Calculated properties

formula, symmetry, method, E_f [eV/atom]
Al4CoSc2Si2, I4/mmm, r²SCAN, -0.58
AlMgBa2, Imm2, r²SCAN, -0.09
HfZrSnC, P-3m1, r²SCAN, -0.86
IrTb6Br10, P-1, r2SCAN+rVV10, -1.88
In2Ag8Cu, C2/m, r²SCAN, 0.01
RhTlIO6, P312, r²SCAN, -0.57
TiIrPdAl, I-4m2, r²SCAN, -0.92
CuCo3Y4, Pmm2, r²SCAN, -0.09
Zn7Ag2Mg3, R-3m, r²SCAN, -0.12
BaSCNCl, P21/m, r²SCAN, -1.31
Ca2Au5Zn12, R-3m, r²SCAN, -0.28
ZrTa, P4/nmm, r²SCAN, 0.10
In12Ir6Ba, R-3m, r²SCAN, -0.30
Ru3Bi7O18, Cm, r²SCAN, -1.24
Mn2CoSi, I4/mmm, r²SCAN, -0.34
SnY2La, Cmcm, r²SCAN, -0.53
MnPdRuO6, C2/c, r2SCAN+U, -1.15
YKP2Se6, P212121, r2SCAN+rVV10, -0.94
Rb2K2RhO4, C2/m, r²SCAN, -1.30
IrRhNi, Imm2, r²SCAN, 0.02
LiSn(PO4)(OH), P-1, r²SCAN, -1.98
Al3Pd2Mg, P6/mmm, r²SCAN, -0.63
monoclinic ilvaite CaFe3Si2O9H, -, r2SCAN+U, -2.41
Ta4CN3, Pm-3m, r²SCAN, -0.91